Calculated properties

HSE06 on r2SCAN geometries run on low-density amorphous structure of InGaZnO4 at 5.24 grams per cubic centimetre, O atom (bonded to 1 In and 2 Ga; 2.79 Å from the defect) at an O vacancy holding one H (charge -1; as H on metal; the missing O was bonded to 2 Ga and 1 Zn; nearest metals Ga at 1.8 Å, Zn at 2.0 Å, Ga at 2.8 Å, Zn at 3.1 Å and Zn at 3.6 Å) (remark: such values missed their lab check; a learned potential made the glass; it may ionize in a larger cell; metals trap two of the electrons, and in HSE06 such forms are almost never as stable as charge +1) finished: ¹⁷O NMR quadrupolar coupling parameter C_Q = 5.31 MHz